## Nb3TeI4Cl3 (P3m1, No. 156)
r2SCAN+rVV10 results
layer exfoliation energy: 14.6 meV/Å²
layer exfoliation energy (ΔE_exf): 64 meV atom⁻¹
work function difference ΔΦ between the two faces of the monolayer: 0.11 eV
geometric thickness of one layer (without vdW radii): 3.71 Å

## AgSeO3 (P21/m, No. 11)
r2SCAN+rVV10 results
layer exfoliation energy: 32.9 meV/Å²
layer exfoliation energy (ΔE_exf): 65 meV atom⁻¹
single-layer electronic density of states at the Fermi energy: 0.40 per eV per atom
work function of the layer: 6.05 eV
M_tot (monolayer): 0.45 μB per formula unit